We ran r2SCAN+rVV10 on orthorhombic dimolybdenum carbide (101) grown on rhombohedral KHoS₂(0001) (remark: this method failed a lab check: work of separation) and found that its interfacial work of separation is 0.739 J m-2.